Simulation summary

## wurtzite ZnO (space group P63mc), vacancy of Zn next to interstitial H, charge -1, Cs symmetry, atom: the defect's H, with 1 O as neighbours
r²SCAN results
remark: further local modes may be missing
single-atom (Einstein) wavenumber (stiffest axis, with all other atoms held): 3377 cm-1
single-atom (Einstein) wavenumber (middle axis, with all other atoms held): 847 cm-1
single-atom (Einstein) wavenumber (softest axis, with all other atoms held): 843 cm-1

## interstitial O in a-InGaZnO4 cooled at a rate of 3 K ps⁻¹, at a site where it rests at charge 0 as a peroxide ion, with O bonded to Ga at 1.98 Å, In at 2.13 Å, and O bonded to Zn at 2.01 Å, In at 2.23 Å
r²SCAN results
remark: a learned potential made the glass; not checked against measurements, and a related check on crystals missed; a single hole may be bound too weakly; one site in one model
transition level below conduction band (0/-1): 0.86 eV
transition level below conduction band (-1/-2): 0.81 eV
transition level above valence band (0/-1): 0.69 eV
transition level above valence band (-1/-2): 0.74 eV